Simulation summary

With r2SCAN+rVV10, we obtain for an O-Hf2 dangling bond near the amorphous-HfO2/monolayer-WSe2 heterointerface (1.2 Å into the a-HfO2 from interface 2) (remark: one site in one model; shallow levels aren't counted) a stable charge across the gap of monolayer WSe2 of -1 e.
With CCSD(T) with measured sublimation enthalpies and rev-vdW-DF2's formation energy of the solid, we obtain for the reaction TiCl4(g) + 5/2 SiHCl3(g) + 3/2 H2(g) → TiSi(s) + 3/2 SiCl4(g) + 11/2 HCl(g) a reaction enthalpy at 298 K of 3.65 eV.
Calculations on an O atom (bonded to 2 Ga and 1 Zn; 3.46 Å from the defect) at interstitial H (charge +1; as a hydroxyl; nearest metals Ga at 2.4 Å, In at 2.7 Å, Ga at 2.8 Å, Zn at 2.9 Å and Ga at 2.9 Å) in a-InGaZnO4 at a low density of 5.53 g/cm³ with HSE06 on r2SCAN geometries (remark: such values missed their lab check; a learned potential made the glass) yield a quadrupole coupling C_Q of ¹⁷O of 5.16 MHz.
With rev-vdW-DF2, we obtain for the reaction Mo(PhEt)2* + O* → Mo(PhEt)* + cyclo[C(CH2CH3)(O)CHCHCHCHCH]* on Mo(110) (PhEt: ethylbenzene) (remark: this method puts whole depositions too far uphill) a reaction energy (each species adsorbed separately) of -1.53 eV.
Calculations on an adlayer of atomic C on Ni(111) (0.85 nm² cell) with rev-vdW-DF2 (remark: not checked against measurements; the surface itself rearranges) yield a mean formation energy per adsorbate (9.4 per nm², against CH4(g) and H2(g)) of 1.58 eV.
With DFT-HSE06, we obtain for Y adatom defect on a suspended 1T-SnS2 monolayer (remark: a shallow level, mostly set by the cell's size; depends on the cell's size; such values missed their lab check) a transition level above valence band (+1/0) of 2.10 eV, a transition level below conduction band (+1/0) of 0.42 eV and a transition level relative to the vacuum level (+1/0) of -5.34 eV.
With r2SCAN + one-dimensional multiphonon theory with HSE06 coupling, we obtain for a pair made of arsenic substituting for silicon and a carbon vacancy defect in 4H-carborundum (hk configuration, Si(h) and C(k) sites, total magnetic moment 0 μ_B for q = +3 and 1 μ_B for q = +2) (remark: the pair isn't bound at some charges; the repulsion is overstated; such values missed their lab check badly, and real capture can be far faster) a direct multiphonon capture cross-section at 300 K (hole capture at charge +2) of 1.5e-19 cm².
With rev-vdW-DF2//r2SCAN+rVV10, we obtain for SiMe2Cl2 adsorbed on hydroxylated anatase TiO2(001), with 4.7 terminal OH per nm² (coverage 0.78 per nm², intact) (remark: not checked against measurements; the real surface's reconstruction is left out) an adsorption energy (negative if bound) of -0.56 eV.